First-principles data

Crystal  Method  Remark  Minimum bond length from adsorbed-species iodine to surface platinum [Å]  d(I–H) in the adsorbate [Å]
HI adsorbed on the Pt (111) facet  rev-vdW-DF2  some starts fell apart, so it may be short-lived  2.67  1.65